Simulation summary

ordered In0.75Ga0.25Te0.5Se0.5(100) in C2, 12.2 Å thick film / DFT (r2SCAN) / average distance from each atom to its closest neighbor: 2.672 Å / extent of the slab's atomic coordinates along the surface normal: 11.55 Å / closest atom–atom distance: 2.442 Å
ScY2LaO6 in R3, neutral antisite Sc on the Y sublattice (Sc_Y) (site 2 of 2), 40-atom host supercell, chemical potentials taken from the elemental phases / PET-MAD-S 1.6 (machine-learned potential) / energy of formation: -0.16 eV